{"compound": "corundum (Al₂O₃)", "system": "complex formed by a substitutional N impurity at the O site and a substitutional Y impurity at the Al site, charge 0, spin 1/2, about C1 symmetry, nucleus: O with 3 Al at 1.81 to 1.96 Å and 1 Y at 2.06 Å, 4.22 Å from the atom with the most spin", "method": "PBEsol on HSE06 geometries", "isotropic part of the ¹⁷O hyperfine tensor [MHz]": -3.48, "anisotropic ¹⁷O hyperfine coupling constant b (A∥ = a + 2b) [MHz]": -4.26, "¹⁷O quadrupole coupling constant [MHz]": 2.71, "atomic spin population (Voronoi partitioning) [electrons]": 0.024}
{"compound": "HfO2", "space_group": "Pca21", "system": "La on Hf's site next to Ta on Hf's site, charge -1, spin 1/2, about C1 symmetry, nucleus: O with 2 Hf at 2.06 to 2.16 Å, 1 Ta at 2.17 Å and 1 La at 2.89 Å, 2.17 Å from the atom with the most spin", "method": "PBEsol on HSE06 geometries", "remark": "the electron may be partly the host's own", "isotropic part of the ¹⁷O hyperfine tensor [MHz]": 2.23, "anisotropic ¹⁷O hyperfine coupling constant b (A∥ = a + 2b) [MHz]": -3.62, "¹⁷O quadrupole coupling constant [MHz]": 1.23, "atomic spin population (Voronoi partitioning) [electrons]": 0.048}
{"compound": "baddeleyite (ZrO₂)", "system": "complex formed by a substitutional Cl impurity at the O site and a substitutional N impurity at the O site, charge +3, spin 1/2, on the O site with 3 Zr at a mean 2.09 Å and the O site with 3 Zr at a mean 2.09 Å, about C1 symmetry, nucleus: O with 3 Zr at 2.09 to 2.19 Å, 2.68 Å from the atom with the most spin", "method": "DD-PBE0 on HSE06 geometries", "isotropic part of the ¹⁷O hyperfine tensor [MHz]": -2.38, "anisotropic ¹⁷O hyperfine coupling constant b (A∥ = a + 2b) [MHz]": -3.71, "¹⁷O quadrupole coupling constant [MHz]": 0.77, "atomic spin population (Voronoi partitioning) [electrons]": 0.023}
{"compound": "alpha-quartz SiO₂", "system": "complex formed by a substitutional S impurity at the O site and an O self-interstitial, charge -1, spin 1/2, about C1 symmetry, nucleus: O with 2 Si at 1.59 to 1.77 Å, part of the defect, 2.4 Å from the atom with the most spin", "method": "DD-PBE0 on HSE06 geometries", "remark": "this charge is never the stable one", "isotropic part of the ¹⁷O hyperfine tensor [MHz]": -47.9, "anisotropic ¹⁷O hyperfine coupling constant b (A∥ = a + 2b) [MHz]": -30.4, "atomic spin population (Voronoi partitioning) [electrons]": 0.170}